| Compound | Space group | Case | Theory | Remark | Result |
|---|---|---|---|---|---|
| La2Au4Zn2AlGa | C222 | +5.4% shear strain between [100] and [010] | r2SCAN | doubtful: the k-mesh, or the interpolation on it, may be too coarse | shortest distance from La to its first shell of neighbours 3.258 Å |
| rhombohedral LaFeO3 | - | +2% axial strain along [11-20] at fixed cross-section | r2SCAN | doubtful: the cells may differ in a second way, such as a distortion that only some of them made, so their differences needn't come from the stated change | shortest distance from La to its first shell of neighbours 2.399 Å; longest distance from La to its first shell of neighbours 2.998 Å |
| La3B2C2N2 | C2/m, No. 12 | - | r2SCAN | - | shortest distance from La to its first shell of neighbours 2.578 Å; longest distance from La to its first shell of neighbours 2.876 Å |
| double perovskite La2ZnIrO6 | - | - | r2SCAN | - | shortest distance from La to its first shell of neighbours 2.405 Å; longest distance from La to its first shell of neighbours 2.781 Å |
| La4AgS7 | C2/m, No. 12 | - | r2SCAN | - | shortest distance from La to its first shell of neighbours 2.752 Å; longest distance from La to its first shell of neighbours 3.509 Å |
| LaPd4Al3 | C2/m, No. 12 | - | r2SCAN | - | shortest distance from La to its first shell of neighbours 3.154 Å; longest distance from La to its first shell of neighbours 3.156 Å |
| La3AsS3 | P21/m | - | HSE06 | - | shortest distance from La to its first shell of neighbours 2.736 Å; longest distance from La to its first shell of neighbours 3.168 Å |
| LaPt4CuGa2 | C2/m | - | r2SCAN | - | shortest distance from La to its first shell of neighbours 3.121 Å; longest distance from La to its first shell of neighbours 3.121 Å |